Simulation summary

With DD-PBE0 on HSE06 geometries, we obtain for an yttrium–yttrium defect pair (Y_Hf–Y_Hf) in polar orthorhombic HfO2 [Pca2_1] (charge -1, spin 1/2, about C1 symmetry, nucleus: Hf with 7 O at 2.05 to 2.21 Å, 2.12 Å from the atom with the most spin) (remark: this charge is never the stable one; the electron may be partly the host's own; the isotropic part lacks core polarization) an isotropic component of the ¹⁷⁷Hf hyperfine tensor of -17.9 MHz and a ¹⁷⁷Hf anisotropic hyperfine parameter b (A∥ = a + 2b) of -0.63 MHz.

With PBEsol on HSE06 geometries, we obtain for La on Hf's site next to N on O's site in HfZrO4 [Pc] (polar orthorhombic phase, Hf and Zr in alternate (001) planes, charge +1, spin 1/2, on the O site with 2 Hf and 2 Zr at a mean 2.19 Å, about C1 symmetry, nucleus: Hf with 6 O at 1.97 to 2.27 Å and 1 N at 2.15 Å, 2.15 Å from the atom with the most spin) (remark: this charge is never the stable one; the isotropic part lacks core polarization) an isotropic component of the ¹⁷⁷Hf hyperfine tensor of -8.74 MHz and a ¹⁷⁷Hf anisotropic hyperfine parameter b (A∥ = a + 2b) of -0.15 MHz.

With r2SCAN on HSE06 geometries, we obtain for Hf on Al's site next to Sc on Al's site in wurtzite AlN [P63mc] (charge 0, spin 1/2, about C1 symmetry, nucleus: Hf with 4 N at 2.02 to 2.09 Å, part of the defect, 3.02 Å from the atom with the most spin) (remark: hardly checked against measurements for such a metal; the isotropic part lacks core polarization) an isotropic component of the ¹⁷⁷Hf hyperfine tensor of 81.4 MHz and a ¹⁷⁷Hf anisotropic hyperfine parameter b (A∥ = a + 2b) of 24.0 MHz.

With PBEsol on HSE06 geometries, we obtain for a manganese substitutional on hafnium in HfSiO4 [I4_1/amd] (charge +2, spin 5/2, about Cs symmetry, nucleus: Hf with 8 O at 2.07 to 2.34 Å, 3.37 Å from the atom with the most spin) (remark: hardly checked against measurements for such a metal; the isotropic part lacks core polarization) an isotropic component of the ¹⁷⁷Hf hyperfine tensor of 2.06 MHz and a ¹⁷⁷Hf anisotropic hyperfine parameter b (A∥ = a + 2b) of 0.27 MHz.